First-principles data

compound  space group  case  functional  remark  result
Ba3O7Ti2  Imm2, orthorhombic  -  r2SCAN-L  doubtful  orientationally averaged effective hole mass (harmonic average) 6.499 mₑ
CaRuSi3  Cmmm, orthorhombic  -  HSE06  -  E_f -0.46 eV per atom
Ge2Ga2Te5  P-3m1  +1% biaxial strain in the (0001) plane  MN15-L  -  density of electronic states g(E) within roughly 0.2 eV on either side of the Fermi level 0.303 states/eV per atom
CaAl2Te4  P-42m  -  r2SCAN  -  E_f -0.84 eV per atom
Hg2PbSSe2  Cmc2_1, orthorhombic  -  mBEEF  -  CBM effective mass 2.02 mₑ
tetragonal RuTa  -  +0.75% uniaxial strain along [001]  HSE06  -  density of electronic states g(E) within roughly 0.2 eV on either side of the Fermi level 0.648 states/eV per atom; avg. Fermi velocity vF 7.550 10⁵ m/s
O5V2  Pbam, orthorhombic  -  PBEsol  doubtful: it relaxed to a cell whose proportions differ from the given one's by over 8%  orientationally averaged effective hole mass (harmonic average) 2.708 mₑ
Ag2Au2Ti7Zr  I4mm, tetragonal  +0.75% biaxial strain in the (001) plane  BEEF-vdW  -  density of electronic states g(E) within roughly 0.4 eV on either side of the Fermi level 0.828 states/eV per atom
AgAl3InRu2  Amm2, orthorhombic  -  HSE06  -  density of electronic states g(E) within roughly 0.4 eV on either side of the Fermi level 0.211 states/eV per atom
Cl6NiSb  R-3, rhombohedral  at 3 GPa  r2SCAN  -  maximum site-projected spin moment 1.446 μ_B
Ga2Ir  C2/m, monoclinic  -  PBEsol  -  density of electronic states g(E) within roughly 0.2 eV on either side of the Fermi level 0.253 states/eV per atom
AsS2Sb2  C2/m, monoclinic  +1.5% biaxial strain in the (001) plane  HSEsol  -  theoretical band gap Eg 0.52 eV